DFT results

| formula | symmetry | case | functional | result |
|---|---|---|---|---|
| BaLu2O4 | Cmcm | - | PBEsol | softest optical mode frequency at q = 0 (negative if unstable) 45.91 cm^-1; average κL at room temperature 6.976 W m⁻¹ K⁻¹; directionally averaged lattice thermal conductivity at room temperature without isotope scattering 6.992 W m⁻¹ K⁻¹ |
| YPt2Li | I4/mmm, no. 139 | - | PBEsol | softest optical mode frequency at q = 0 (negative if unstable) 107.1 cm^-1 |
| Mg2ScPd | F-43m, no. 216 | - | MACE-MPA-0 (machine-learned potential) | softest optical mode frequency at q = 0 (negative if unstable) 78.78 cm^-1 |
| Fe4Co5 | I4/mmm | on the lattice of Fe4Pd5 | r2SCAN | softest optical mode frequency at q = 0 (negative if unstable) -50.09 cm^-1 |
| PoTeSe4 | P2/m, no. 10 | [100], [010] shear strain component = +5.4% | LDA | softest optical mode frequency at q = 0 (negative if unstable) 18.78 cm^-1 |
| In4NP2As | P3m1 | - | PBEsol | softest optical mode frequency at q = 0 (negative if unstable) 35.44 cm^-1 |
| Rb3NaAuICl2 | Pm, no. 6 | [100], [010] shear strain component = +2.25% | HSE06 | softest optical mode frequency at q = 0 (negative if unstable) 27.68 cm^-1 |
| K2BaSnI6 | R3, no. 146 | -0.8% [11-20] uniaxial strain | HSE06 | softest optical mode frequency at q = 0 (negative if unstable) 29.08 cm^-1 |